Computed values

ZrTe₃ (zirconium tritelluride) (P2₁/m)
functional: r2SCAN+D4, from the optical spectrum
intraband plasma frequency: 3.11 eV

Cd₂B₉N₉ (P2/m), wavelength: 633, thickness: 10
functional: r2SCAN, from the optical spectrum
intraband plasma frequency: 4.21 eV

Ca₆Ta₇N₁₄ (P6₃/m)
functional: r2SCAN, from the optical spectrum
intraband plasma frequency: 1.75 eV

Tb₃PS₂ (Immm), wavelength: 555, thickness: 200
functional: PBEsol, from the optical spectrum
intraband plasma frequency: 5.71 eV

Ca₂Al₃Zr₁₄N₁₉ (P3m1)
functional: r2SCAN, from the optical spectrum
intraband plasma frequency: 1.60 eV

PtTe₅ (P2₁/m), wavelength: 633, thickness: 10
functional: r2SCAN, from the optical spectrum
intraband plasma frequency: 2.96 eV

Nb2VMo2ReAl2 (C2), wavelength: 633, thickness: 10
functional: r2SCAN, from the optical spectrum
intraband plasma frequency: 2.61 eV

Ti3O5 (C2/m), wavelength: 555, thickness: 200
functional: r2SCAN, from the optical spectrum
intraband plasma frequency: 1.03 eV

Cu13Al2SnS16 (I-42m)
functional: r2SCAN, from the optical spectrum
intraband plasma frequency: 2.68 eV

CrB4 (Pnnm)
functional: r2SCAN, from the optical spectrum
intraband plasma frequency: 2.20 eV

KLiMgSbP (P4/nmm)
functional: r2SCAN, from the optical spectrum
intraband plasma frequency: 4.86 eV

Y4AsTe3 (Pm-3m)
functional: r2SCAN, from the optical spectrum
intraband plasma frequency: 5.29 eV

Sr4La5C18 (C2/m)
functional: r2SCAN, from the optical spectrum
intraband plasma frequency: 3.36 eV

AlSi₂Se₆ (I4̄2d), wavelength: 555, thickness: 200
functional: r2SCAN+rVV10, from the optical spectrum
intraband plasma frequency: 1.05 eV

BaSrAg₂O₄ (P4/mmm)
functional: r2SCAN, from the optical spectrum
intraband plasma frequency: 4.38 eV

SrY₅P₂S₄ (P3̄m1)
functional: r2SCAN, from the optical spectrum
intraband plasma frequency: 4.16 eV